First-principles data

- Co2ZrGe2 [I4/mmm], -1.6% biaxial strain in the (110) plane: r²SCAN (remark: without LO-TO splitting) highest zone-center phonon 349 cm-1
- Zr₃Cd₂O₈ [C2/m], uniaxial strain ε = -1.6% along [001]: r²SCAN (remark: without LO-TO splitting) highest zone-center phonon 660 cm-1
- ordered CaSe₀.₂₅Te₀.₇₅ [Cmmm]: DFT-LDA (remark: without LO-TO splitting) highest zone-center phonon 247 cm-1
- Ti2AgCu [P4mm]: PET-MAD-S 1.6 (machine-learned potential) (remark: without LO-TO splitting) highest zone-center phonon 305 cm-1
- Ca3V2O8 [C2/m]: GGA-PBEsol (remark: without LO-TO splitting) highest zone-center phonon 920 cm-1
- AlAuCa [P6̄2m]: PET-MAD-S 1.6 (machine-learned potential) (remark: without LO-TO splitting) highest zone-center phonon 270 cm-1
- Sn₅Cu [Cmmm], using the AgSn₅ cell parameters: r²SCAN (remark: without LO-TO splitting) highest zone-center phonon 107 cm-1
- CaSrSb [I4/mmm], P = 8 GPa: r²SCAN (remark: without LO-TO splitting) highest zone-center phonon 246 cm-1